First-principles data

With r2SCAN on HSE06 geometries, we obtain for a N$_\text{O}$-V$_\text{Al}$ pair in α-Al$_{2}$O$_{3}$ (charge -3, spin 1/2, about C1 symmetry, nucleus: Al with 1 N at 1.82 Å and 5 O at 1.89 to 2.01 Å, 1.82 Å from the atom with the most spin) a ²⁷Al quadrupolar coupling constant of -10.4 MHz and a Voronoi spin population of the atom of 0.002 electrons.